First-principles data

compound	system	theory	remark	result
In-Ga-O in the amorphous phase (In:Ga at. ratio 1:1)	O atom (bonded to 1 In and 3 Ga; 2.87 Å from the defect) at an O vacancy (charge 0; the missing O was bonded to 2 In and 2 Ga; nearest metals In at 2.0 Å, Ga at 2.0 Å, Ga at 2.4 Å, In at 2.9 Å and In at 3.4 Å)	HSE06 on r2SCAN geometries	such values missed their lab check; a learned potential made the glass	C_Q(¹⁷O) 2.42 MHz
(111) surface of germanium with every outermost atom terminated by a single hydrogen atom	etch step (*Ge)GeH2F + HF(g) + H2O(g) → *GeH + GeH2F2(g) + H2O(g) (HF breaking the last Ge-Ge back bond, with H2O as the proton's relay), 1.25 nm² supercell	HSE06-D3(BJ)//r2SCAN+rVV10 with a ωB97M-V cluster correction	not checked against measurements	coadsorption energy E_coads of both reactant molecules (negative = bound) -0.86 eV; overall reaction energy (isolated reactants to isolated products) -0.01 eV; energy of the adsorbed products relative to the separated reactants -0.56 eV; total desorption energy of the two gaseous products 0.55 eV